Computed values

[PBEsol] ThCr2Si2-type SrPd₂Sb₂ in I4/mmm, #139, +0.75% (001) biaxial strain: cell volume per atom = 23.3 Å^3/atom
[PBE] CuTaCo₂ in P4/mmm, #123: density ρ = 11.84 g/cm3, mean NN distance = 2.544 Å, unit-cell edge length a = 3.064 Å, unit cell dimension c = 5.415 Å, average distance from the Cu site to its 8 nearest neighbors = 2.534 Å
[PBE] Mn₂As in P6̄2m, #189, at the lattice parameters of Mn₂P: magnetization M = 1.17 μB/atom
[r2SCAN] PdIr in R-3m, +1.2% biaxial strain in the (0001) plane: ⟨vF⟩ = 4.160 10⁵ m/s, total energy per atom referenced to zero strain = 6.823 meV per atom, half-trace of the in-plane stress tensor (compression negative) = 6.109 GPa
[PBE] TaNbVN₃ in P3m1, #156, under 8 GPa pressure: mean density of states in a window of roughly ±0.4 eV centred on EF = 0.292 states/eV per atom
[PBE] GeSi5N8 in Pm, +3% biaxial strain in the (001) plane: calculated lowest direct band-gap energy E_dir = 3.863 eV
[PBE] AuCd in P6̄m2, #187 (remark: doubtful): ⟨vF⟩ = 11.75 10⁵ m/s
[GFN1-xTB (tight binding)] AlB₃N₂As₂ in P3m1, #156: cell volume per atom = 11.0 Å^3/atom